Relaxed structures from a DFT study of interstitial Ni at the As core of the Frank partial of vacancy type in GaAs (F-43m)

They can include metastable forms and reference structures, such as a clean host or a free molecule. Learned potentials proposed many of the starting structures, and made any amorphous part.

The defect in the dipole's cell (As308Ga308Ni, charge +2), relaxed in r2SCAN:
617
Lattice="21.3215 -21.2769 -1.8854 20.0624 21.2769 1.9412 0 0 16.0337" pbc="T T T"
Ga 10.26 -3.645 -0.078
As 23.958 -11.871 0.049
Ga 26.272 -11.036 0.034
As 26.283 -8.581 0.029
As 19.375 -8.494 0.044
Ga 21.698 -7.752 0.04
Ga 28.526 -7.608 0
As 33.068 -7.474 0.037
Ga 14.8 -7.354 0.049
Ga 7.857 -6.643 0.036
As 21.708 -5.306 0.035
As 28.508 -5.204 0.011
As 14.823 -4.903 0.047
Ga 24.011 -4.544 0.029
Ga 17.181 -4.316 0.04
As 7.898 -4.167 0.025
Ga 30.554 -3.884 0.027
As 35.276 -3.742 0.05
Ga 3.343 -2.957 0.027
As 24.105 -2.11 0.026
Ga 29.546 -1.701 0.028
Ga 19.558 -1.16 0.048
Ga 26.372 -1.23 0.014
As 3.49 -0.47 0.043
As 37.705 -0.357 0.047
As 19.099 -18.341 0.089
Ga 21.482 -17.575 0.096
As 21.572 -15.114 0.072
Ga 23.923 -14.331 0.068
Ga 16.94 -14.098 0.068
As 16.996 -11.63 0.056
Ga 19.341 -10.945 0.054
Ga 12.429 -10.4 0.064
As 12.441 -7.94 0.068
Ga 35.268 -6.268 0.055
Ga 37.632 -2.853 0.054
As 17.235 -1.892 0.062
Ga 9.454 7.498 1.886
As 9.541 9.975 1.897
Ga 11.678 11.313 1.932
Ga 29.665 -10.596 2.002
As 22.837 -8.584 2.044
As 15.918 -8.252 2.046
As 29.751 -8.141 2.021
Ga 25.146 -7.764 2.037
As 8.964 -7.555 2.042
Ga 18.266 -7.615 2.045
Ga 11.315 -6.947 2.04
Ga 31.888 -6.776 2.034
As 25.151 -5.315 2.032
As 18.29 -5.175 2.041
As 11.314 -4.449 2.033
Ga 20.608 -4.45 2.038
Ga 27.412 -4.391 2.021
As 31.886 -4.272 2.034
Ga 13.688 -3.943 2.018
As 4.508 -3.816 2.028
Ga 6.898 -3.139 2.036
Ga 34.053 -2.933 2.044
As 20.687 -2.012 2.038
As 27.733 -1.961 2.023
As 13.617 -1.472 1.983
Ga 22.999 -1.248 2.034
Ga 16.056 -1.025 2.034
As 7.192 -0.597 2.041
As 34.066 -0.308 2.037
Ga 4.803 0.332 2.019
Ga 38.944 0.456 2.048
Ga 31.876 0.992 2.025
As 23.003 1.18 2.034
Ga 25.312 1.953 2.025
As 4.924 2.831 2.017
As 32.156 3.475 2.016
Ga 34.539 4.031 2.018
As 25.31 4.36 2.021
Ga 27.654 4.931 2.016
Ga 20.839 5.31 2.037
As 7.301 6.208 1.957
As 34.649 6.519 2.005
As 27.728 7.364 2.001
As 14.017 7.566 1.982
As 20.859 7.748 1.989
Ga 30.106 7.865 2.002
Ga 16.278 8.549 1.987
Ga 23.173 8.485 1.993
As 30.125 10.324 1.991
As 23.19 10.927 1.98
As 16.284 10.997 1.963
Ga 25.53 11.605 1.984
Ga 18.597 11.854 1.971
As 25.557 14.054 1.972
As 18.625 14.312 1.958
Ga 20.967 15.101 1.965
As 21.035 17.562 1.957
As 22.669 -18.401 2.11
Ga 17.93 -17.489 2.09
As 25.102 -15.135 2.083
As 18.054 -15.009 2.073
Ga 20.411 -14.273 2.075
Ga 27.435 -14.269 2.078
As 20.472 -11.811 2.058
As 27.461 -11.772 2.051
As 13.545 -11.332 2.056
Ga 22.805 -11.04 2.054
Ga 15.894 -10.708 2.056
As 16.178 1.365 2.112
Ga 18.477 2.11 2.063
Ga 7.291 3.667 2.061
As 18.542 4.539 2.069
Ga 14.002 5.157 2.109
Ni 12.492 1.815 2.235
As 11.862 3.919 2.274
As 10.658 6.935 3.902
As 12.866 10.677 3.948
As 15.137 14.243 3.948
As 17.495 17.597 3.947
As 19.962 20.878 3.947
Ga 12.437 -10.386 4.043
As 26.278 -8.574 4.048
As 19.376 -8.496 4.047
As 12.445 -7.927 4.019
Ga 21.699 -7.752 4.046
Ga 28.514 -7.585 4.035
As 33.063 -7.436 4.05
Ga 14.8 -7.33 4.032
Ga 7.853 -6.644 4.046
As 21.712 -5.307 4.04
As 28.501 -5.188 4.035
As 14.817 -4.873 4.012
Ga 24.014 -4.544 4.038
Ga 17.18 -4.306 4.037
As 7.888 -4.169 4.048
Ga 30.555 -3.883 4.04
As 35.276 -3.73 4.05
Ga 3.349 -2.946 4.023
As 24.11 -2.111 4.038
As 17.225 -1.884 4.017
Ga 29.55 -1.699 4.015
Ga 19.551 -1.159 4.025
Ga 26.377 -1.232 4.038
As 3.496 -0.46 3.999
Ga 1.152 0.403 3.993
As 30.54 0.497 4.033
Ga 35.357 0.515 4.033
As 26.411 1.148 4.038
Ga 21.874 2.023 4.031
As 35.613 3.046 4.027
Ga 3.73 3.668 4.015
As 28.741 4.12 4.037
As 21.929 4.457 4.039
Ga 31.127 4.48 4.032
Ga 24.237 5.197 4.041
As 31.212 6.939 4.011
Ga 33.574 7.483 4.011
As 24.279 7.628 4
As 17.465 7.798 3.983
Ga 12.815 8.225 3.969
Ga 26.62 8.282 3.984
Ga 19.762 8.601 3.989
As 26.647 10.718 3.982
As 19.758 11.046 3.975
Ga 29.022 11.257 3.991
Ga 15.109 11.763 3.961
Ga 22.085 11.808 3.979
As 22.123 14.265 3.97
Ga 24.477 14.981 3.977
Ga 17.458 15.128 3.957
Ga 19.863 18.401 3.955
As 19.098 -18.342 4.1
Ga 21.479 -17.579 4.111
As 21.566 -15.116 4.085
Ga 23.914 -14.333 4.085
Ga 16.937 -14.103 4.073
As 23.951 -11.871 4.064
As 16.995 -11.636 4.057
Ga 26.261 -11.028 4.057
Ga 19.34 -10.946 4.059
Ga 35.271 -6.251 4.06
Ga 10.247 -3.639 4.136
Ga 37.634 -2.847 4.061
Ga 12.652 -0.571 4.142
As 37.706 -0.352 4.05
Ga 8.323 0.221 4.149
As 19.57 1.271 4.063
Ga 14.954 2.127 4.11
As 8.545 2.858 4.081
As 15.149 4.522 4.138
Ga 17.419 5.373 4.069
Ga 10.596 4.44 4.293
As 12.588 1.809 4.489
As 10.337 -1.222 4.773
Ga 28.624 1.83 4.791
Ga 9.446 7.634 5.853
As 14.106 7.665 5.949
As 9.509 10.078 5.917
Ga 11.674 11.364 5.935
Ga 29.653 -10.586 6.045
As 15.914 -8.264 6.027
As 8.968 -7.573 6.048
Ga 18.261 -7.624 6.046
Ga 11.352 -7.093 6.05
As 25.153 -5.311 6.045
As 18.286 -5.187 6.033
As 11.405 -4.663 6.037
Ga 20.602 -4.458 6.039
Ga 27.413 -4.385 6.047
Ga 13.743 -4.02 6.047
As 4.461 -3.844 6.033
Ga 6.823 -3.161 6.033
As 20.663 -2.023 6.033
As 27.756 -1.958 6.04
As 13.853 -1.577 6.046
Ga 22.979 -1.258 6.036
As 6.912 -0.616 6.021
As 34.127 -0.338 6.047
Ga 4.653 0.355 6.032
Ga 31.936 0.871 6.035
As 22.955 1.169 6.032
Ga 25.236 1.914 6.028
As 4.935 2.844 6.036
As 32.153 3.411 6.024
Ga 7.335 3.677 6.049
Ga 34.524 4.021 6.029
As 25.353 4.343 6.025
Ga 27.682 5.065 6.02
Ga 20.827 5.305 6.041
As 7.335 6.234 5.976
As 34.645 6.511 6.018
As 27.715 7.462 6.008
As 20.864 7.744 5.999
Ga 30.11 7.887 6.008
Ga 23.179 8.488 6.002
Ga 16.355 8.601 5.98
As 30.133 10.342 5.998
As 23.19 10.928 5.987
As 16.313 11.037 5.966
Ga 25.534 11.587 5.991
Ga 18.621 11.877 5.976
As 25.557 14.041 5.983
As 18.637 14.33 5.964
Ga 20.978 15.111 5.969
As 21.042 17.571 5.959
As 22.673 -18.404 6.124
Ga 17.925 -17.489 6.099
As 25.102 -15.139 6.097
As 18.05 -15.01 6.081
Ga 20.405 -14.273 6.084
Ga 27.438 -14.282 6.081
As 20.468 -11.811 6.066
As 27.457 -11.779 6.069
As 13.534 -11.312 6.061
Ga 22.799 -11.037 6.065
Ga 15.89 -10.716 6.052
As 22.835 -8.581 6.053
As 29.746 -8.134 6.053
Ga 25.142 -7.758 6.051
Ga 31.885 -6.768 6.059
As 31.883 -4.262 6.054
Ga 34.067 -2.948 6.058
Ga 16.207 -1.041 6.063
Ga 38.951 0.454 6.057
As 16.148 1.362 6.106
Ga 18.462 2.114 6.079
As 18.525 4.54 6.067
Ga 14.006 5.278 6.147
As 11.583 4.77 6.625
As 10.32 -1.22 7.297
Ga 28.625 1.832 7.262
As 10.857 6.936 7.702
Ga 10.261 -3.654 7.945
Ga 12.92 8.321 7.921
As 12.894 10.742 7.938
Ga 14.812 -7.404 8.039
Ga 7.855 -6.646 8.045
As 21.71 -5.309 8.043
As 14.85 -4.972 8.018
Ga 24.011 -4.543 8.046
Ga 17.198 -4.348 8.048
As 7.894 -4.172 8.027
Ga 3.342 -2.96 8.04
As 24.112 -2.11 8.035
Ga 26.377 -1.226 8.029
Ga 12.636 -0.729 8.008
Ga 8.241 0.11 7.966
Ga 1.146 0.4 8.034
As 30.537 0.499 8.034
As 26.415 1.153 8.02
As 19.617 1.252 8.042
Ga 21.909 2.019 8.049
As 35.61 3.043 8.035
Ga 3.739 3.662 8.028
As 28.742 4.125 8.006
As 21.937 4.453 8.035
Ga 31.129 4.481 8.013
Ga 24.242 5.196 8.011
As 31.211 6.941 8.011
Ga 33.569 7.497 8.014
As 24.275 7.625 8.011
As 17.463 7.791 7.997
Ga 26.616 8.275 8.029
Ga 19.762 8.592 8.001
As 26.638 10.708 8.006
As 19.754 11.038 7.984
Ga 29.01 11.246 8.001
Ga 15.139 11.796 7.965
Ga 22.08 11.798 7.99
As 15.147 14.268 7.955
As 22.11 14.252 7.978
Ga 24.458 14.96 7.981
Ga 17.47 15.142 7.965
As 17.503 17.609 7.955
Ga 19.874 18.409 7.962
As 19.987 20.885 7.953
As 19.092 -18.343 8.107
Ga 21.472 -17.576 8.114
As 21.562 -15.114 8.093
Ga 23.91 -14.328 8.091
Ga 16.936 -14.099 8.081
As 23.946 -11.867 8.074
As 16.993 -11.633 8.061
Ga 26.256 -11.026 8.066
Ga 19.337 -10.948 8.067
Ga 12.427 -10.408 8.077
As 26.274 -8.572 8.06
As 19.374 -8.498 8.051
As 12.443 -7.951 8.077
Ga 21.695 -7.753 8.054
Ga 28.514 -7.593 8.065
As 33.069 -7.466 8.059
Ga 35.273 -6.261 8.075
As 28.5 -5.193 8.061
Ga 30.553 -3.884 8.065
As 35.277 -3.737 8.069
Ga 37.634 -2.85 8.072
As 17.267 -1.929 8.059
Ga 29.548 -1.698 8.056
Ga 19.582 -1.18 8.057
As 3.483 -0.473 8.051
As 37.705 -0.355 8.064
Ga 35.355 0.511 8.06
As 8.53 2.643 8.075
Ga 17.418 5.361 8.073
Ga 15.057 2.142 8.158
As 15.117 4.532 8.152
Ga 10.893 3.385 8.526
As 12.684 1.617 8.875
Ga 9.514 7.393 9.788
As 7.354 6.128 9.94
As 9.576 9.911 9.852
Ga 11.683 11.321 9.942
Ga 29.72 -10.714 10.014
As 29.778 -8.229 10.04
As 18.306 -5.202 10.048
As 11.317 -4.499 10.044
Ga 13.727 -4.159 10.018
As 4.482 -3.85 10.043
Ga 6.867 -3.208 10.048
As 20.713 -2.029 10.044
As 13.719 -1.751 9.981
Ga 23.018 -1.252 10.046
Ga 16.107 -1.107 10.039
As 7.121 -0.704 10.045
Ga 4.778 0.301 10.037
Ga 31.874 0.992 10.044
As 23.037 1.174 10.041
As 16.286 1.292 10.046
Ga 25.336 1.956 10.039
Ga 18.563 2.099 10.046
As 4.961 2.802 10.037
As 32.154 3.475 10.034
Ga 34.536 4.03 10.036
As 25.316 4.362 10.032
Ga 27.659 4.93 10.031
Ga 20.849 5.308 10.037
As 34.645 6.517 10.02
As 27.727 7.363 10.018
As 14.088 7.667 9.952
As 20.855 7.745 10.016
Ga 30.105 7.863 10.018
Ga 23.171 8.483 10.015
Ga 16.346 8.59 9.995
As 30.122 10.321 10.006
As 23.188 10.925 9.998
As 16.309 11.029 9.975
Ga 25.528 11.602 10.001
Ga 18.617 11.869 9.985
As 25.555 14.05 9.988
As 18.634 14.324 9.973
Ga 20.973 15.105 9.98
As 21.036 17.564 9.972
As 22.667 -18.408 10.117
Ga 17.924 -17.487 10.108
As 25.117 -15.149 10.081
As 18.047 -15.007 10.091
Ga 20.404 -14.272 10.093
Ga 27.464 -14.3 10.051
As 20.463 -11.809 10.078
As 27.474 -11.805 10.052
As 13.542 -11.339 10.072
Ga 22.794 -11.036 10.075
Ga 15.896 -10.731 10.068
As 22.827 -8.58 10.064
As 15.925 -8.285 10.05
Ga 25.134 -7.757 10.061
As 8.952 -7.57 10.056
Ga 18.27 -7.637 10.059
Ga 11.304 -6.987 10.055
Ga 31.891 -6.807 10.066
As 25.142 -5.308 10.056
Ga 20.618 -4.464 10.051
Ga 27.4 -4.377 10.057
As 31.891 -4.294 10.062
Ga 34.053 -2.942 10.067
As 27.725 -1.95 10.053
As 34.062 -0.312 10.056
Ga 38.94 0.454 10.067
Ga 7.372 3.559 10.06
As 18.553 4.526 10.053
Ga 13.989 5.281 10.173
As 11.582 4.715 10.682
As 12.784 1.466 11.36
As 10.822 6.851 11.754
Ga 12.887 8.258 11.943
As 12.446 -7.947 12.037
Ga 28.527 -7.62 12.036
As 28.509 -5.213 12.044
As 14.856 -4.978 12.03
Ga 17.203 -4.35 12.047
Ga 3.336 -2.971 12.04
As 17.279 -1.931 12.017
Ga 29.546 -1.704 12.031
Ga 19.593 -1.181 12.032
Ga 12.679 -0.874 12.011
As 3.479 -0.485 12.017
Ga 1.143 0.395 12.012
As 19.632 1.25 12.046
Ga 21.92 2.02 12.034
Ga 15.12 2.117 11.973
As 35.609 3.045 12.045
Ga 3.73 3.653 12.013
As 21.941 4.454 12.042
As 31.208 6.936 12.028
Ga 33.571 7.478 12.027
As 24.277 7.626 12.019
As 17.442 7.781 12.017
Ga 26.617 8.277 12.002
Ga 19.745 8.59 12.021
As 12.883 10.691 11.958
As 26.64 10.71 11.999
As 19.746 11.034 11.996
Ga 29.014 11.245 12.007
Ga 15.126 11.766 11.977
Ga 22.074 11.794 12
As 15.143 14.242 11.966
As 22.109 14.248 11.987
Ga 24.46 14.955 11.994
Ga 17.462 15.126 11.975
As 17.495 17.594 11.965
Ga 19.862 18.397 11.972
As 19.958 20.874 11.963
As 19.097 -18.343 12.113
Ga 21.479 -17.58 12.119
As 21.571 -15.117 12.094
Ga 23.924 -14.336 12.086
Ga 16.934 -14.102 12.095
As 23.956 -11.874 12.073
As 16.99 -11.635 12.084
Ga 26.271 -11.041 12.058
Ga 19.335 -10.948 12.082
Ga 12.432 -10.402 12.061
As 26.28 -8.584 12.055
As 19.37 -8.498 12.073
Ga 21.692 -7.753 12.07
As 33.072 -7.493 12.07
Ga 14.817 -7.408 12.056
Ga 7.85 -6.657 12.067
Ga 35.27 -6.274 12.081
As 21.705 -5.308 12.066
Ga 24.005 -4.542 12.061
As 7.887 -4.186 12.071
Ga 30.553 -3.889 12.057
Ga 10.256 -3.681 12.146
As 35.277 -3.747 12.068
Ga 37.632 -2.855 12.08
As 24.104 -2.11 12.063
Ga 26.367 -1.227 12.062
As 37.703 -0.358 12.069
Ga 8.213 0.071 12.145
As 30.537 0.493 12.053
Ga 35.354 0.512 12.051
As 26.405 1.152 12.065
As 8.543 2.573 12.104
As 28.738 4.115 12.057
As 15.198 4.501 12.099
Ga 31.124 4.477 12.051
Ga 24.245 5.197 12.052
Ga 17.472 5.355 12.062
Ga 11.027 2.945 12.271
As 10.329 -1.251 12.754
Ga 28.62 1.825 12.815
As 13.913 -1.677 13.946
As 7.317 6.138 13.942
Ga 9.531 7.288 13.914
As 9.603 9.83 13.881
Ga 29.712 -10.691 14.004
As 29.773 -8.212 14.028
Ga 27.412 -4.39 14.046
Ga 13.761 -4.099 14.026
Ga 16.249 -1.07 14.033
Ga 4.644 0.33 14.041
As 16.219 1.333 14.007
Ga 18.518 2.106 14.028
As 4.921 2.814 14.018
As 32.152 3.41 14.043
Ga 34.522 4.021 14.047
As 25.345 4.343 14.046
Ga 27.676 5.06 14.039
Ga 20.853 5.303 14.048
As 34.643 6.51 14.036
As 13.974 7.49 13.985
As 27.712 7.457 14.025
As 20.86 7.741 14.023
Ga 30.107 7.881 14.026
Ga 16.246 8.505 14.013
Ga 23.175 8.485 14.022
As 30.128 10.334 14.015
As 23.186 10.924 14.007
As 16.271 10.966 13.987
Ga 11.686 11.285 13.968
Ga 25.531 11.581 14.01
Ga 18.585 11.837 13.996
As 25.553 14.033 14.001
As 18.617 14.299 13.982
Ga 20.96 15.089 13.988
As 21.028 17.552 13.977
As 22.671 -18.405 14.129
Ga 17.929 -17.488 14.115
As 25.109 -15.145 14.095
As 18.054 -15.008 14.1
Ga 20.412 -14.274 14.098
Ga 27.449 -14.294 14.078
As 20.471 -11.811 14.084
As 27.473 -11.798 14.058
As 13.532 -11.313 14.082
Ga 22.804 -11.041 14.078
Ga 15.889 -10.716 14.088
As 22.835 -8.583 14.07
As 15.911 -8.265 14.081
Ga 25.144 -7.765 14.061
As 8.965 -7.579 14.07
Ga 18.259 -7.623 14.076
Ga 11.349 -7.108 14.067
Ga 31.889 -6.797 14.063
As 25.151 -5.315 14.059
As 18.283 -5.186 14.072
As 11.407 -4.68 14.057
Ga 20.599 -4.456 14.068
As 31.889 -4.284 14.061
As 4.454 -3.855 14.052
Ga 6.818 -3.186 14.071
Ga 34.067 -2.957 14.071
As 20.659 -2.02 14.068
As 27.748 -1.961 14.051
Ga 22.975 -1.255 14.062
As 6.905 -0.653 14.092
As 34.124 -0.343 14.064
Ga 38.949 0.452 14.074
Ga 31.934 0.869 14.053
As 22.944 1.172 14.065
Ga 25.227 1.915 14.057
Ga 7.322 3.601 14.052
As 18.562 4.532 14.066
Ga 14.032 5.051 14.145
As 12.069 3.452 14.457
As 10.336 -1.224 15.273
Ga 28.62 1.831 15.287
Ga 12.686 -0.722 15.788
Ga 8.305 0.205 15.966
Ga 1.149 0.398 16.05
As 26.407 1.151 16.044
As 12.862 1.669 16.021
Ga 3.736 3.659 16.024
As 28.738 4.124 16.026
Ga 31.126 4.48 16.031
Ga 24.234 5.193 16.034
As 10.696 6.75 15.967
As 31.21 6.94 16.029
Ga 33.569 7.496 16.034
As 24.276 7.622 16.028
As 17.442 7.795 16.019
Ga 12.815 8.147 15.998
Ga 26.615 8.272 16.046
Ga 19.744 8.598 16.018
As 12.866 10.618 15.976
As 26.637 10.705 16.025
As 19.745 11.038 16.003
Ga 29.008 11.241 16.02
Ga 15.099 11.738 15.986
Ga 22.073 11.795 16.008
As 15.134 14.226 15.975
As 22.103 14.247 15.996
Ga 24.452 14.953 15.999
Ga 17.454 15.119 15.983
As 17.496 17.592 15.973
Ga 19.867 18.398 15.981
As 19.984 20.877 15.973
As 30.535 0.497 16.052
Ga 35.356 0.512 16.075
As 19.561 1.271 16.076
Ga 21.867 2.021 16.075
Ga 15.22 2.131 16.064
As 8.486 2.815 16.09
As 35.614 3.043 16.051
As 21.927 4.454 16.062
Ga 17.492 5.378 16.082
Ga 10.587 4.246 16.226
As 15.246 4.52 16.15
